{"compound": "amorphous indium gallium zinc oxide with an atomic ratio of In:Ga:Zn = 1:2:1", "system": "O atom (neighbours Ga at 1.83 Å (which has 4 O), Ga at 1.85 Å (5 O), Zn at 1.97 Å (4 O), Ga at 2.31 Å (4 O); 3.03 Å from the defect) at an O vacancy (charge 0; the missing O was bonded to 1 In and 2 Ga; nearest metals Ga at 1.5 Å, Ga at 1.6 Å, In at 2.3 Å, Zn at 2.9 Å and Zn at 2.9 Å)", "method": "r2SCAN", "remark": "not checked against measurements; a learned potential made the glass; with the core hole its sign may differ", "initial-state O 1s binding-energy shift (relative to its element's mean in the defect-free film) [eV]": -0.11, "initial-state O 1s binding-energy shift (relative to the same atom without the defect) [eV]": -0.29}
{"compound": "amorphous In-Ga-Zn oxide (In:Ga:Zn = 5:1:3)", "system": "O atom (bonded to 3 In; to 4 In without the defect; 3.39 Å from the defect) at interstitial H (charge +1; as a hydroxyl; nearest metals Ga at 2.3 Å, In at 2.5 Å, Ga at 2.8 Å, In at 2.9 Å and Zn at 3.0 Å)", "method": "r2SCAN", "remark": "not checked against measurements; a learned potential made the glass; includes a lasting rearrangement of the glass; without the cell's charged background, about 0.2 eV higher per unit of positive charge; with the core hole its sign may differ", "initial-state O 1s binding-energy shift (relative to its element's mean in the defect-free film) [eV]": -0.39, "initial-state O 1s binding-energy shift (relative to the same atom without the defect) [eV]": -0.70}
{"compound": "amorphous In-Zn oxide (In:Zn = 1:1)", "system": "O atom (bonded to 2 In and 2 Zn; 3.03 Å from the defect) at interstitial H (charge +1; as a hydroxyl; nearest metals Zn at 2.3 Å, Zn at 2.3 Å, Zn at 2.6 Å, In at 2.6 Å and In at 2.8 Å)", "method": "r2SCAN", "remark": "not checked against measurements; a learned potential made the glass; without the cell's charged background, about 0.2 eV higher per unit of positive charge; with the core hole its sign may differ", "initial-state O 1s binding-energy shift (relative to its element's mean in the defect-free film) [eV]": 0.37, "initial-state O 1s binding-energy shift (relative to the same atom without the defect) [eV]": -0.01}
{"compound": "amorphous Ga-Zn-O with Ga:Zn = 2:1", "system": "O atom (bonded to 2 Ga and 1 Zn; 2.88 Å from the defect) at interstitial H (charge -1; as a hydroxyl; nearest metals Ga at 2.5 Å, Ga at 2.7 Å, Ga at 3.1 Å, Ga at 3.3 Å and Ga at 3.3 Å)", "method": "r2SCAN", "remark": "not checked against measurements; a learned potential made the glass; metals trap two of the electrons; includes a lasting rearrangement of the glass; without the cell's charged background, about 0.2 eV higher per unit of positive charge; with the core hole its sign may differ", "initial-state O 1s binding-energy shift (relative to its element's mean in the defect-free film) [eV]": -0.33, "initial-state O 1s binding-energy shift (relative to the same atom without the defect) [eV]": 0.00}
{"compound": "InGaZnO4 in a low-density amorphous state at 5.24 g/cm³", "system": "O atom (bonded to 3 In and 1 Zn; to 2 In and 2 Zn without the defect; 2.54 Å from the defect) at an O vacancy with one H 4.2 Å away (charge -1; as H on metal; the missing O was bonded to 2 In and 1 Zn; the metals nearest to the vacant site are In at 1.6 Å, In at 1.8 Å, Zn at 2.2 Å, Zn at 2.6 Å and In at 3.4 Å)", "method": "r2SCAN", "remark": "not checked against measurements; a learned potential made the glass; metals trap two of the electrons, and in HSE06 such forms are almost never as stable as charge +1; without the cell's charged background, about 0.2 eV higher per unit of positive charge; with the core hole its sign may differ", "initial-state O 1s binding-energy shift (relative to its element's mean in the defect-free film) [eV]": 0.01, "initial-state O 1s binding-energy shift (relative to the same atom without the defect) [eV]": 0.31}
{"compound": "amorphous indium gallium zinc oxide with an atomic ratio of In:Ga:Zn = 1:3:6", "system": "O atom (bonded to 1 In, 1 Ga and 2 Zn; 2.36 Å from the defect) at interstitial H (charge -1; as H on metal; nearest metals Zn at 1.6 Å, Zn at 1.9 Å, Zn at 2.7 Å, Ga at 2.9 Å and Zn at 3.3 Å)", "method": "r2SCAN", "remark": "not checked against measurements; a learned potential made the glass; usually not the lowest form at this charge; includes a lasting rearrangement of the glass; without the cell's charged background, about 0.2 eV higher per unit of positive charge; with the core hole its sign may differ", "initial-state O 1s binding-energy shift (relative to its element's mean in the defect-free film) [eV]": 0.08, "initial-state O 1s binding-energy shift (relative to the same atom without the defect) [eV]": -0.20}
{"compound": "amorphous In-Ga oxide (In:Ga = 1:2)", "system": "O atom (bonded to 2 In and 1 Ga; to 2 In and 2 Ga without the defect; 2.88 Å from the defect) at interstitial H (charge -1; as a hydroxyl; nearest metals Ga at 2.4 Å, Ga at 2.5 Å, Ga at 2.5 Å, In at 2.9 Å and Ga at 3.2 Å)", "method": "r2SCAN", "remark": "not checked against measurements; a learned potential made the glass; metals trap two of the electrons, and in HSE06 such forms are almost never as stable as charge +1; without the cell's charged background, about 0.2 eV higher per unit of positive charge; with the core hole its sign may differ", "initial-state O 1s binding-energy shift (relative to its element's mean in the defect-free film) [eV]": -0.46, "initial-state O 1s binding-energy shift (relative to the same atom without the defect) [eV]": -0.41}
{"compound": "amorphous In-Zn-O with In:Zn = 2:1", "system": "O atom (bonded to 3 In and 1 Zn; 2.22 Å from the defect) at interstitial H (charge -1; as a hydroxyl; nearest metals Zn at 2.2 Å, In at 2.3 Å, In at 2.4 Å, In at 2.6 Å and Zn at 2.7 Å)", "method": "r2SCAN", "remark": "not checked against measurements; a learned potential made the glass; it may ionize in a larger cell; metals trap two of the electrons, and in HSE06 such forms are almost never as stable as charge +1; includes a lasting rearrangement of the glass; without the cell's charged background, about 0.2 eV higher per unit of positive charge; with the core hole its sign may differ", "initial-state O 1s binding-energy shift (relative to its element's mean in the defect-free film) [eV]": -0.10, "initial-state O 1s binding-energy shift (relative to the same atom without the defect) [eV]": -0.17}
{"compound": "amorphous In-Ga-O with In:Ga = 3:1", "system": "O atom (bonded to 2 In and 1 Ga; 3.18 Å from the defect) at an O vacancy (charge 0; the missing O was bonded to 4 In; nearest metals In at 1.7 Å, In at 2.3 Å, In at 2.6 Å, In at 2.7 Å and Ga at 2.9 Å)", "method": "r2SCAN", "remark": "not checked against measurements; a learned potential made the glass; it may ionize in a larger cell; with the core hole its sign may differ", "initial-state O 1s binding-energy shift (relative to its element's mean in the defect-free film) [eV]": -0.13, "initial-state O 1s binding-energy shift (relative to the same atom without the defect) [eV]": 0.12}
{"compound": "amorphous In-Ga-O with In:Ga = 1:1", "system": "O atom (bonded to 1 In and 2 Ga; 3.41 Å from the defect) at interstitial H (charge +1; as a hydroxyl; nearest metals In at 2.5 Å, Ga at 2.7 Å, In at 2.7 Å, In at 2.8 Å and Ga at 2.9 Å)", "method": "r2SCAN", "remark": "not checked against measurements; a learned potential made the glass; without the cell's charged background, about 0.2 eV higher per unit of positive charge; with the core hole its sign may differ", "initial-state O 1s binding-energy shift (relative to its element's mean in the defect-free film) [eV]": -0.24, "initial-state O 1s binding-energy shift (relative to the same atom without the defect) [eV]": 0.24}
{"compound": "amorphous indium gallium zinc oxide with an atomic ratio of In:Ga:Zn = 2:1:1", "system": "O atom (bonded to 3 In; 3.58 Å from the defect) at an O vacancy with one H 3.7 Å away (charge -1; as H on metal; the missing O was bonded to 1 In, 1 Ga and 1 Zn; the metals nearest to the vacant site are In at 2.2 Å, In at 2.6 Å, Ga at 3.3 Å, Zn at 3.6 Å and Ga at 3.8 Å)", "method": "r2SCAN", "remark": "not checked against measurements; a learned potential made the glass; it may ionize in a larger cell; metals trap two of the electrons, and in HSE06 such forms are almost never as stable as charge +1; includes a lasting rearrangement of the glass; without the cell's charged background, about 0.2 eV higher per unit of positive charge; with the core hole its sign may differ", "initial-state O 1s binding-energy shift (relative to its element's mean in the defect-free film) [eV]": -0.15, "initial-state O 1s binding-energy shift (relative to the same atom without the defect) [eV]": 0.02}
{"compound": "amorphous In-Ga-Zn oxide (In:Ga:Zn = 2:1:3)", "system": "O atom (bonded to 3 In and 1 Zn; 3.52 Å from the defect) at an O vacancy (charge +2; the missing O was bonded to 2 In and 1 Zn; nearest metals Zn at 2.3 Å, In at 2.3 Å, In at 2.8 Å, In at 3.1 Å and In at 3.2 Å)", "method": "r2SCAN", "remark": "not checked against measurements; a learned potential made the glass; without the cell's charged background, about 0.2 eV higher per unit of positive charge; with the core hole its sign may differ", "initial-state O 1s binding-energy shift (relative to its element's mean in the defect-free film) [eV]": 0.63, "initial-state O 1s binding-energy shift (relative to the same atom without the defect) [eV]": 0.15}
{"compound": "amorphous In-Ga-O with In:Ga = 2:1", "system": "O atom (bonded to 3 In and 1 Ga; 3.58 Å from the defect) at interstitial H (charge +1; as a hydroxyl; nearest metals Ga at 2.2 Å, Ga at 2.5 Å, In at 2.7 Å, In at 2.8 Å and Ga at 2.8 Å)", "method": "r2SCAN", "remark": "not checked against measurements; a learned potential made the glass; without the cell's charged background, about 0.2 eV higher per unit of positive charge; with the core hole its sign may differ", "initial-state O 1s binding-energy shift (relative to its element's mean in the defect-free film) [eV]": 0.30, "initial-state O 1s binding-energy shift (relative to the same atom without the defect) [eV]": 0.19}
{"compound": "amorphous In-Zn-O with In:Zn = 1:3", "system": "O atom (of a hydroxyl; neighbours Zn at 1.92 Å (which has 4 O), Zn at 2.13 Å (4 O); H at 0.967 Å; 0.97 Å from the defect) at interstitial H (charge -1; as a hydroxyl; nearest metals Zn at 2.5 Å, Zn at 2.6 Å, Zn at 2.7 Å, Zn at 2.7 Å and In at 2.9 Å)", "method": "r2SCAN", "remark": "not checked against measurements; a learned potential made the glass; it may ionize in a larger cell; metals trap two of the electrons, and in HSE06 such forms are almost never as stable as charge +1; includes a lasting rearrangement of the glass; without the cell's charged background, about 0.2 eV higher per unit of positive charge; with the core hole its sign may differ", "initial-state O 1s binding-energy shift (relative to its element's mean in the defect-free film) [eV]": -0.09, "initial-state O 1s binding-energy shift (relative to the same atom without the defect) [eV]": 0.15}
{"compound": "amorphous indium gallium zinc oxide with an atomic ratio of In:Ga:Zn = 2:1:2", "system": "O atom (bonded to 1 In, 1 Ga and 2 Zn; 3.38 Å from the defect) at an O vacancy (charge +2; the missing O was bonded to 2 In and 1 Ga; nearest metals Ga at 2.0 Å, In at 2.4 Å, In at 2.4 Å, Zn at 3.1 Å and Ga at 3.3 Å)", "method": "r2SCAN", "remark": "not checked against measurements; a learned potential made the glass; without the cell's charged background, about 0.2 eV higher per unit of positive charge; with the core hole its sign may differ", "initial-state O 1s binding-energy shift (relative to its element's mean in the defect-free film) [eV]": 0.89, "initial-state O 1s binding-energy shift (relative to the same atom without the defect) [eV]": 0.01}
{"compound": "amorphous Ga-Zn oxide (Ga:Zn = 1:5)", "system": "O atom (bonded to 3 Zn; 3.97 Å from the defect) at an O vacancy holding two H (charge +2; as one H on metal and a hydroxyl; the missing O was bonded to 2 Ga and 1 Zn; nearest metals Ga at 1.7 Å, Zn at 2.0 Å, Ga at 2.9 Å, Zn at 3.0 Å and Ga at 3.3 Å)", "method": "r2SCAN", "remark": "not checked against measurements; a learned potential made the glass; without the cell's charged background, about 0.2 eV higher per unit of positive charge; with the core hole its sign may differ", "initial-state O 1s binding-energy shift (relative to its element's mean in the defect-free film) [eV]": -0.26, "initial-state O 1s binding-energy shift (relative to the same atom without the defect) [eV]": 0.28}
{"compound": "amorphous indium gallium zinc oxide with an atomic ratio of In:Ga:Zn = 10:1:1", "system": "O atom (bonded to 3 In and 1 Zn; 2.58 Å from the defect) at an O vacancy with one H 2.1 Å away (charge -1; as H on metal; the missing O was bonded to 3 In and 1 Zn; the metals nearest to the vacant site are In at 1.6 Å, In at 1.8 Å, Zn at 2.4 Å, In at 2.8 Å and In at 3.5 Å)", "method": "r2SCAN", "remark": "not checked against measurements; a learned potential made the glass; it may ionize in a larger cell; metals trap two of the electrons, and in HSE06 such forms are almost never as stable as charge +1; without the cell's charged background, about 0.2 eV higher per unit of positive charge; with the core hole its sign may differ", "initial-state O 1s binding-energy shift (relative to its element's mean in the defect-free film) [eV]": -0.27, "initial-state O 1s binding-energy shift (relative to the same atom without the defect) [eV]": -0.06}
{"compound": "amorphous Ga2O3", "system": "O atom (bonded to 3 Ga; 2.96 Å from the defect) at an O vacancy (charge 0; the missing O was bonded to 4 Ga; nearest metals Ga at 1.2 Å, Ga at 1.7 Å, Ga at 2.2 Å, Ga at 2.5 Å and Ga at 3.5 Å)", "method": "r2SCAN", "remark": "not checked against measurements; a learned potential made the glass; with the core hole its sign may differ", "initial-state O 1s binding-energy shift (relative to its element's mean in the defect-free film) [eV]": 0.11, "initial-state O 1s binding-energy shift (relative to the same atom without the defect) [eV]": 0.06}
{"compound": "amorphous In-Ga-Zn oxide (In:Ga:Zn = 5:1:6)", "system": "O atom (bonded to 1 In and 2 Zn; 2.44 Å from the defect) at interstitial H (charge +1; as a hydroxyl; nearest metals In at 2.6 Å, In at 2.6 Å, Zn at 2.7 Å, Zn at 2.7 Å and In at 3.0 Å)", "method": "r2SCAN", "remark": "not checked against measurements; a learned potential made the glass; without the cell's charged background, about 0.2 eV higher per unit of positive charge; with the core hole its sign may differ", "initial-state O 1s binding-energy shift (relative to its element's mean in the defect-free film) [eV]": -0.50, "initial-state O 1s binding-energy shift (relative to the same atom without the defect) [eV]": -0.28}
{"compound": "amorphous In2O3", "system": "O atom (bonded to 4 In; 3.20 Å from the defect) at an O vacancy holding one H (charge +1; as H on metal; the missing O was bonded to 4 In; nearest metals In at 2.0 Å, In at 2.1 Å, In at 2.2 Å, In at 2.9 Å and In at 3.5 Å)", "method": "r2SCAN", "remark": "not checked against measurements; a learned potential made the glass; without the cell's charged background, about 0.2 eV higher per unit of positive charge; with the core hole its sign may differ", "initial-state O 1s binding-energy shift (relative to its element's mean in the defect-free film) [eV]": 0.00, "initial-state O 1s binding-energy shift (relative to the same atom without the defect) [eV]": -0.12}
{"compound": "amorphous In-Zn-O with In:Zn = 5:1", "system": "O atom (bonded to 3 In and 1 Zn; to 4 In without the defect; 2.92 Å from the defect) at an O vacancy (charge +2; the missing O was bonded to 4 In; nearest metals In at 2.0 Å, In at 2.5 Å, In at 2.9 Å, In at 3.0 Å and Zn at 3.2 Å)", "method": "r2SCAN", "remark": "not checked against measurements; a learned potential made the glass; includes a lasting rearrangement of the glass; without the cell's charged background, about 0.2 eV higher per unit of positive charge; with the core hole its sign may differ", "initial-state O 1s binding-energy shift (relative to its element's mean in the defect-free film) [eV]": -0.17, "initial-state O 1s binding-energy shift (relative to the same atom without the defect) [eV]": 0.06}
{"compound": "amorphous Ga-Zn-O with Ga:Zn = 5:1", "system": "O atom (bonded to 3 Ga; 2.89 Å from the defect) (the lower in shift of 2 such) at interstitial H (charge -1; as a hydroxyl; nearest metals Ga at 2.3 Å, Zn at 2.4 Å, Ga at 2.6 Å, Ga at 3.1 Å and Zn at 3.2 Å)", "method": "r2SCAN", "remark": "not checked against measurements; a learned potential made the glass; metals trap two of the electrons; without the cell's charged background, about 0.2 eV higher per unit of positive charge; with the core hole its sign may differ", "initial-state O 1s binding-energy shift (relative to its element's mean in the defect-free film) [eV]": 0.15, "initial-state O 1s binding-energy shift (relative to the same atom without the defect) [eV]": 0.09}
{"compound": "amorphous In-Ga-Zn oxide (In:Ga:Zn = 1:4:1)", "system": "O atom (bonded to 3 Ga; 3.16 Å from the defect) at interstitial H (charge -1; as H on metal; nearest metals Ga at 1.7 Å, Zn at 1.8 Å, Ga at 2.8 Å, Ga at 3.0 Å and Ga at 3.1 Å)", "method": "r2SCAN", "remark": "not checked against measurements; a learned potential made the glass; usually not the lowest form at this charge; without the cell's charged background, about 0.2 eV higher per unit of positive charge; with the core hole its sign may differ", "initial-state O 1s binding-energy shift (relative to its element's mean in the defect-free film) [eV]": 0.22, "initial-state O 1s binding-energy shift (relative to the same atom without the defect) [eV]": 0.00}
{"compound": "amorphous Ga-Zn-O with Ga:Zn = 1:2", "system": "O atom (bonded to 1 Ga and 2 Zn; 3.13 Å from the defect) at an O vacancy (charge 0; the missing O was bonded to 1 Ga and 2 Zn; nearest metals Zn at 1.3 Å, Ga at 1.6 Å, Zn at 2.2 Å, Zn at 3.4 Å and Ga at 3.4 Å)", "method": "r2SCAN", "remark": "not checked against measurements; a learned potential made the glass; with the core hole its sign may differ", "initial-state O 1s binding-energy shift (relative to its element's mean in the defect-free film) [eV]": -0.26, "initial-state O 1s binding-energy shift (relative to the same atom without the defect) [eV]": 0.06}